Simulation summary

When silicon dangling bond with two Si neighbors and one O neighbor, near the interface between Si(001) and SiO2 (1.2 Å into the Si from interface 1, total charge 0, reaction: Si• + HF → Si-F + H) is calculated with RPBE (remark: one path at one site in one model; the released atom ends up bonded, not free; more than one step, with one saddle converged; not checked against measurements), the forward barrier is 0.74 eV and the reverse barrier is 1.75 eV. We ran RPBE on an O vacancy near the interface of amorphous SiO2 on amorphous InGaZnO4 (model 2) (5.4 Å into the amorphous SiO2 from interface 1, total charge 0, reaction: Si-Si + H2 → Si-H + H-Si) (remark: one path at one site in one model; may include a change elsewhere in the stack; not checked against measurements) and found that its forward barrier is 1.93 eV, its reverse barrier is 2.35 eV and its reaction energy (final less initial state) is -0.42 eV. We ran RPBE on a Si dangling bond (Si₂O back-bonds) near the interface of SiO2 with Si0.75Ge0.25(001) strained to the Si lattice (0.7 Å into the Si0.75Ge0.25 from interface 2, total charge 0, reaction: Si• + HF → Si-F + H) (remark: one path at one site in one model; the released atom ends up bonded, not free; not checked against measurements) and found that its forward barrier is 0.69 eV, its reverse barrier is 1.51 eV and its reaction energy (final less initial state) is -0.82 eV. We ran HISS on a dangling bond of Si3≡C• type near the SiO2/4H-SiC(1-100) interface (0.2 Å into the 4H-SiC from interface 1, total charge 0, reaction: C• + H2 → C-H + H) (remark: one path at one site in one model; the same calculation in HSE06 missed its lab check) and found that its forward barrier is 0.58 eV, its reverse barrier is 0.59 eV and its reaction energy (final less initial state) is 0.00 eV.